WSe2 (tungsten diselenide), isolated sheet
functional: vdW-DF2
lowest optical phonon at the zone centre (negative if imaginary): 150.7 cm⁻¹

Ti-Mo-Al compound Ti5MoAl10 [P4mm]
functional: PET-OMat-S (machine-learned potential)
lowest optical phonon at the zone centre (negative if imaginary): 88.22 cm⁻¹

Sn2NO [R-3m]
functional: SevenNet-0 (machine-learned potential)
lowest optical phonon at the zone centre (negative if imaginary): -216.3 cm⁻¹

GaAlAsSb [Pmm2], -3% biaxial strain in the (001) plane, other dimensions held
functional: LDA
lowest optical phonon at the zone centre (negative if imaginary): 54.76 cm⁻¹

InGaP2 [P3m1]
functional: r2SCAN
lowest optical phonon at the zone centre (negative if imaginary): 66.16 cm⁻¹

InGa3P2Sb2 [R3m]
functional: PET-MAD-S 1.6 (machine-learned potential)
lowest optical phonon at the zone centre (negative if imaginary): 43.26 cm⁻¹

InAlB2N4 [Pm]
functional: PBE
lowest optical phonon at the zone centre (negative if imaginary): 87.12 cm⁻¹

yttrium titanium cobalt oxide (Y2TiCoO6) [Fm-3m]
functional: SevenNet-l3i5 (machine-learned potential)
lowest optical phonon at the zone centre (negative if imaginary): -320.3 cm⁻¹

Al7N2P3As2 [Cm]
functional: SevenNet-0 (machine-learned potential)
lowest optical phonon at the zone centre (negative if imaginary): 84.77 cm⁻¹

magnesium cadmium calcium selenide (Mg2CdCaSe4) [Cm]
functional: PBEsol
lowest optical phonon at the zone centre (negative if imaginary): 30.45 cm⁻¹

TeMoO6 [P21/m]
functional: SevenNet-l3i5 (machine-learned potential)
lowest optical phonon at the zone centre (negative if imaginary): -132.5 cm⁻¹

In5P3As2 [Imm2]
functional: GFN1-xTB (tight binding)
lowest optical phonon at the zone centre (negative if imaginary): 22.37 cm⁻¹

Os4HgPb [P-6m2]
functional: MACE-MPA-0 (machine-learned potential)
lowest optical phonon at the zone centre (negative if imaginary): -70.22 cm⁻¹

HfSiS [P4/nmm]
functional: PBEsol
lowest optical phonon at the zone centre (negative if imaginary): 99.97 cm⁻¹

Ti2CCl2 MXene
functional: rVV10
lowest optical phonon at the zone centre (negative if imaginary): 138.9 cm⁻¹

rock-salt TiN [Fm-3m], +0.75% biaxial strain in the (110) plane
functional: MEAM (force field)
lowest optical phonon at the zone centre (negative if imaginary): 521.6 cm⁻¹

Al4SbAs3 [P-43m], (001) in-plane biaxial strain of +1.5%, no out-of-plane cell relaxation
functional: PBE
lowest optical phonon at the zone centre (negative if imaginary): 85.62 cm⁻¹

Ga3InSb4 [R3m]
functional: PBEsol
remark: doubtful: the cell isn't fully relaxed
lowest optical phonon at the zone centre (negative if imaginary): 34.25 cm⁻¹

InGa2BN4 [P3m1]
functional: PBEsol
lowest optical phonon at the zone centre (negative if imaginary): 70.07 cm⁻¹

2H-ScCuO2 [P63/mmc], biaxially strained by -0.8% in the (0001) plane
functional: PBE
lowest optical phonon at the zone centre (negative if imaginary): 53.92 cm⁻¹
mean electronic relative permittivity: 5.894

Al2SeS [R3m]
functional: PET-OMat-S+D3(BJ) (machine-learned potential)
lowest optical phonon at the zone centre (negative if imaginary): -30.37 cm⁻¹

bismuth antimonide (Bi5Sb3) [R3m]
functional: LDA
lowest optical phonon at the zone centre (negative if imaginary): 25.97 cm⁻¹

CdI2 (cadmium iodide), isolated sheet
functional: SevenNet-0 (machine-learned potential)
lowest optical phonon at the zone centre (negative if imaginary): 43.62 cm⁻¹

CuAu-ordered AgInSe2 [P-4m2]
functional: PBEsol
lowest optical phonon at the zone centre (negative if imaginary): 31.25 cm⁻¹

Fe-Ag compound FeAg3 [Pm-3m], same cell size and shape as AlAg3
functional: PBE
lowest optical phonon at the zone centre (negative if imaginary): 95.85 cm⁻¹

WMoSTe3 [P3m1], +2.4% uniaxial deformation along [1-100]
functional: rev-vdW-DF2
lowest optical phonon at the zone centre (negative if imaginary): 22.61 cm⁻¹

Bi5SbSe4Te5 [Cm]
functional: SevenNet-l3i5+D3(BJ) (machine-learned potential)
lowest optical phonon at the zone centre (negative if imaginary): 30.47 cm⁻¹

nickel silver germanide (Ni2AgGe) [Fm-3m]
functional: MACE-MPA-0 (machine-learned potential)
lowest optical phonon at the zone centre (negative if imaginary): 139.3 cm⁻¹

MoSe2 (molybdenum diselenide), isolated sheet, -1.2% in-plane uniaxial strain perpendicular to the shortest lattice vector
functional: GFN1-xTB (tight binding)
lowest optical phonon at the zone centre (negative if imaginary): 140.1 cm⁻¹

Sr-Al-Ga compound SrAlGa [P-6m2]
functional: PET-OMat-S (machine-learned potential)
lowest optical phonon at the zone centre (negative if imaginary): 92.50 cm⁻¹

TlNbS3 [Pnma]
functional: MACE-MPA-0 (machine-learned potential)
remark: doubtful: it relaxed to a cell whose proportions differ from the given one's by over 8%
lowest optical phonon at the zone centre (negative if imaginary): 24.61 cm⁻¹

Zn2SeTe [P3m1], biaxially strained by +0.75% in the (11-20) plane
functional: PBE
lowest optical phonon at the zone centre (negative if imaginary): 44.57 cm⁻¹